Simulation summary

## L21 TiMn2Al
PBEsol results
mean density of states in a window of roughly ±0.4 eV centred on EF: 0.723 states/eV per atom
spin polarization P close to the Fermi level: -74.99 %
max. atomic spin moment ms: 1.762 μB

## AgNCO (space group R-3), neutral oxygen vacancy, 24-atom simulation cell
r2SCAN results
calculated width of the largest electronic gap close to EF: 3.108 eV
calculated gap between the highest occupied and lowest unoccupied levels: 3.108 eV

## Fe4Co3Pd intermetallic (space group I4/mmm), nickel incorporated on the cobalt sublattice (next to 4 Co and 8 Fe), 1 of 12 replaced
PBEsol results
ΔE_sub: 0.0 eV

## Au3Ag2In intermetallic (space group P-6m2), neutral indium-on-silver antisite, 24-atom simulation cell
PBEsol+D3(BJ) results
mean density of states in a window of roughly ±0.4 eV centred on EF: 0.292 states/eV per atom

## Hf2ZrCN2(001) (space group Immm), 9.7 Å slab
HSE06 results
mean density of states in a window of roughly ±0.2 eV centred on EF: 0.375 states/eV per atom

## potassium mercury aluminum sulfide KHg2AlS4 (space group I222)
LDA results
effective mass of electrons: 0.27 m_e

## cesium copper zirconium selenide CsCuZrSe3 (space group Cmcm), neutral cesium vacancy, 36-atom cell, μi = μi(pure element)
r2SCAN+SOC results
remark: doubtful: it includes the strain energy of another functional's geometry
formation energy: 2.8 eV

## 1T-HfTe2, 2D sheet, 1L
r2SCAN results
remark: doubtful: it includes the strain energy of another functional's geometry
formation energy per atom: -1.0 eV atom⁻¹

## Ag2TeS3 (space group Cc)
TPSS results
remark: doubtful
harmonic average of the effective mass of holes over crystal directions: 1.911 m_e

## lanthanum yttrium scandium telluride La3Y2ScTe6 (space group C2/m), neutral tellurium vacancy (next to 3 La, 1 Sc and 2 Y), 36-atom simulation cell
PBEsol results
mean density of states in a window of roughly ±0.4 eV centred on EF: 0.696 states/eV per atom

## UOs2Si2 (space group C2/m), neutral Si vacancy, 30-atom cell, from the pure elements
SOGGA results
remark: doubtful: it includes the strain energy of another functional's geometry
formation energy: 3.9 eV

## TiNi8 intermetallic (space group I4/mmm), (100)-oriented surface, 14.9 Å slab
CHGNet 0.3.0 (machine-learned potential) results
surface energy γ: 1.8 J/m^2

## Sc4CP2 (space group Pbam)
HSEsol results
mean density of states in a window of roughly ±0.4 eV centred on EF: 0.524 states/eV per atom

## Zr2Ge (space group P-62m), (10-10) surface, 12.8 Å film
LDA results
mean density of states in a window of roughly ±0.2 eV centred on EF: 0.949 states/eV per atom

## 24R-SiC (space group R3m), Ga substituting for Si (site 3 of 8), 12.5% Ga
SOGGA11 results
remark: doubtful
total spin moment ms of the cell: 0.153 μB
max. atomic spin moment ms: 0.066 μB

## ruthenium aluminum phosphide Ru2AlP (space group Cmcm), (100)-oriented surface, 7.7 Å slab
PBEsol results
work function Φ: 4.4 eV

## lanthanum bismuth nitride La7Bi3N2 (space group I4/mmm)
r2SCAN+SOC results
mean density of states in a window of roughly ±0.4 eV centred on EF: 0.762 states/eV per atom

## Mg2TiPd9 (space group P4/mmm), neutral Pd-on-Mg antisite, 48-atom cell, from the pure elements
PBEsol results
formation energy: 1.7 eV

## bismuth indium telluride Bi3InTe6 (space group Cmc2_1), (110)-oriented surface, 9.6 Å slab
PBEsol results
surface energy γ: 0.0 J/m^2

## yttrium zirconium tantalum nitride Y3Zr3TaN8 (space group R-3m), lead incorporated on the zirconium sublattice, 1 of 12 replaced
PBEsol results
mean density of states in a window of roughly ±0.4 eV centred on EF: 0.182 states/eV per atom

## AlIn2GaP3Sb (space group Pm)
PBEsol results
empirically predicted hardness HV: 5.197 GPa
aggregate compressional wave velocity VP: 4.979 km/s
transverse wave speed cT in a polycrystalline solid: 2.756 km/s
elastic Debye temperature θD: 313.5 K

## BaAu2Sn intermetallic (space group R-3m)
MACE-MPA-0 (machine-learned potential) results
remark: without LO-TO splitting
highest phonon wavenumber at q = 0 (without LO–TO splitting): 114 cm⁻¹

## Ti4Co3 intermetallic (space group R-3), scandium incorporated on the titanium sublattice (next to 7 Co and 7 Ti), 1 of 16 replaced
MACE-MPA-0 (machine-learned potential) results
ΔE_sub: 0.2 eV

## MgPtSn (space group P-62m), (10-10) surface, 4.3 Å film
PBEsol results
remark: doubtful: this method may have relaxed the cell to another structure than the given one
mean density of states in a window of roughly ±0.2 eV centred on EF: 0.540 states/eV per atom